Simulation summary

formula & space group & system & theory & result & lab value \\
\hline
monoclinic MgZn$_3$O$_4$ & Cm, No. 8 & - & DFT-r2SCAN & ρ 5.00 g/cc; decomposition energy ΔE$_d$ (compound minus competing phases) 25 meV per atom; E$_{coh}$ 4.13 eV/atom & - \\
CdZn2Be2S5 & P21 & - & r²SCAN+rVV10 & ρ 3.87 g/cc; decomposition energy ΔE$_d$ (compound minus competing phases) 24 meV per atom; E$_{coh}$ 3.79 eV/atom & - \\
monoclinic Mn$_8$Sb$_{15}$AsO$_{33}$ & Pm, No. 6 & - & r²SCAN+U & ρ 5.17 g/cc; decomposition energy ΔE$_d$ (compound minus competing phases) 31 meV per atom & - \\
orthorhombic Ga$_5$SbAs$_4$ & Cmc2$_1$, No. 36 & - & DFT-r2SCAN & ρ 5.34 g/cc; decomposition energy ΔE$_d$ (compound minus competing phases) 32 meV per atom; E$_{coh}$ 3.19 eV/atom & - \\
BiAlS3 & Pm & - & r²SCAN+rVV10 & ρ 4.39 g/cc; E$_{coh}$ 3.90 eV/atom & - \\
orthorhombic TiMoN$_2$ & Pnma, No. 62 & - & DFT-r2SCAN & ρ 7.39 g/cc; decomposition energy ΔE$_d$ (compound minus competing phases) 60 meV per atom; E$_{coh}$ 6.16 eV/atom; D(E$_F$) 0.16 per eV per atom & - \\
tetragonal Sc$_5$Ru$_3$ & P4/mmm, No. 123 & - & DFT-r2SCAN & ρ 5.80 g/cc; decomposition energy ΔE$_d$ (compound minus competing phases) 1 meV per atom; E$_{coh}$ 5.42 eV/atom; D(E$_F$) 0.47 per eV per atom & - \\
rhombohedral Cd$_4$ZnS$_5$ & R3m, No. 160 & - & r²SCAN+rVV10 & ρ 4.70 g/cc; decomposition energy ΔE$_d$ (compound minus competing phases) 23 meV per atom; E$_{coh}$ 3.04 eV/atom & - \\
orthorhombic Tl$_2$Sr$_4$O$_7$ & Cmcm, No. 63 & - & DFT-r2SCAN & ρ 6.90 g/cc; decomposition energy ΔE$_d$ (compound minus competing phases) 50 meV per atom; E$_{coh}$ 4.53 eV/atom & - \\
Heusler Pd$_2$TiIn & - & - & DFT-r2SCAN & ρ 9.51 g/cc; decomposition energy ΔE$_d$ (compound minus competing phases) -26 meV per atom; E$_{coh}$ 4.44 eV/atom; D(E$_F$) 0.84 per eV per atom & - \\
ZrCo4Zn & F-43m & - & DFT-r2SCAN & ρ 8.37 g/cc; decomposition energy ΔE$_d$ (compound minus competing phases) 14 meV per atom; E$_{coh}$ 4.51 eV/atom; D(E$_F$) 1.15 per eV per atom & - \\
monoclinic SrCa$_3$Mn$_8$O$_{16}$ & Pm, No. 6 & - & r²SCAN+U & ρ 4.85 g/cc; decomposition energy ΔE$_d$ (compound minus competing phases) 50 meV per atom & - \\
tetragonal Cu$_{11}$Mg$_4$Sn$_4$SbPo$_4$Te$_{16}$ & I$\bar{4}$2m, No. 121 & - & r²SCAN+rVV10 & ρ 5.97 g/cc; decomposition energy ΔE$_d$ (compound minus competing phases) 57 meV per atom; E$_{coh}$ 3.23 eV/atom; D(E$_F$) 0.07 per eV per atom & - \\
tetragonal Sc$_{15}$As$_8$ & P$\bar{4}$m2, No. 115 & - & DFT-r2SCAN & ρ 4.54 g/cc; decomposition energy ΔE$_d$ (compound minus competing phases) 4 meV per atom; E$_{coh}$ 4.77 eV/atom; D(E$_F$) 0.51 per eV per atom & - \\
Cu2ZnSiTe4 & I-4 & - & DFT-r2SCAN & ρ 5.71 g/cc; decomposition energy ΔE$_d$ (compound minus competing phases) 9 meV per atom; E$_{coh}$ 3.11 eV/atom & Cu2ZnSiTe4 (tetragonal): density 5.795 g/cm³ (from X-ray cell) \\
tetragonal Nd$_{10}$SiO$_4$(AsO$_4$)$_9$ & I$\bar{4}$, No. 82 & - & DFT-r2SCAN & ρ 5.40 g/cc; decomposition energy ΔE$_d$ (compound minus competing phases) 25 meV per atom & - \\
rhombohedral GaAlSi2Se2 & R-3m & - & r²SCAN+rVV10 & ρ 3.69 g/cc; decomposition energy ΔE$_d$ (compound minus competing phases) 19 meV per atom; E$_{coh}$ 4.14 eV/atom & - \\
monoclinic Ba$_3$SrTe$_2$Se$_2$ & Pm, No. 6 & - & r²SCAN+rVV10 & ρ 4.98 g/cc; decomposition energy ΔE$_d$ (compound minus competing phases) 32 meV per atom; E$_{coh}$ 4.60 eV/atom & - \\
Nb3Ge & P1 & - & DFT-r2SCAN & ρ 8.31 g/cc; decomposition energy ΔE$_d$ (compound minus competing phases) 71 meV per atom; E$_{coh}$ 6.11 eV/atom; D(E$_F$) 0.66 per eV per atom & Nb3Ge (β-W type, Pm-3n): density 8.47 g/cm³ (X-ray density) \\
cubic Na$_7$O$_2$(PO$_4$) & P2$_1$3, No. 198 & - & DFT-r2SCAN & ρ 2.58 g/cc; E$_{coh}$ 3.89 eV/atom & - \\
Zr3In & Cmcm & - & DFT-r2SCAN & ρ 6.91 g/cc; decomposition energy ΔE$_d$ (compound minus competing phases) 141 meV per atom; E$_{coh}$ 5.02 eV/atom; D(E$_F$) 1.02 per eV per atom & - \\
monoclinic BiInSn$_6$Te$_8$ & Pm, No. 6 & - & DFT-r2SCAN & ρ 6.49 g/cc; decomposition energy ΔE$_d$ (compound minus competing phases) 32 meV per atom; E$_{coh}$ 2.91 eV/atom; D(E$_F$) 0.05 per eV per atom & - \\
orthorhombic Ca$_7$Cu$_8$NiO$_{16}$ & Amm2, No. 38 & - & r²SCAN+U & ρ 4.93 g/cc; decomposition energy ΔE$_d$ (compound minus competing phases) 56 meV per atom & - \\
tetragonal Hf$_2$Pd$_2$In & P4$_2$/mnm, No. 136 & no spin & DFT-r2SCAN & ρ 12.05 g/cc; E$_{coh}$ 5.35 eV/atom; D(E$_F$) 0.512 per eV per atom & - \\